When PdPtSe$_2$O$_6$ in P$\bar{1}$, triclinic (-3% axial strain along [001] at fixed cross-section) is calculated with r2SCAN+rVV10, the mean electron effective mass is 1.41 electron masses.

When Al$_4$P$_3$As in R3m, rhombohedral (fixed Ga$_4$P$_3$As cell) is calculated with r²SCAN (remark: without LO-TO splitting), the highest zone-center phonon frequency is 471 cm⁻¹.

We ran DFT-LDA on CaAuO$_2$ in Cmmm, orthorhombic (fixed SrAuO$_2$ cell) and found that its density of states within about 0.2 eV of the Fermi level is 0.061 states/eV per atom.

When HfCoSi in Pnma, orthorhombic (biaxial ε$_∥$ = +2%, (010) plane) is calculated with WC, the density of states within about 0.4 eV of the Fermi level is 0.690 states/eV per atom.